Calculated properties

Zn₅HgS₃Se₃ [P3m1], aluminum substitutional on zinc (site 5 of 5), 6.67% Al doping by GGA-PBEsol => lattice constant a 3.952 Å, lattice constant c 19.54 Å, mean distance from the doped site to its 4 nearest neighbours 2.421 Å, change in volume per atom 1.272 %
BiSbTe₃ [R3m] by PBE+D3(BJ) => lattice constant a 4.328 Å, lattice constant c 30.10 Å, density 7.278 g/cm³, mean distance to the nearest neighbour 3.062 Å, mean distance from Te to its 3 nearest neighbours 3.079 Å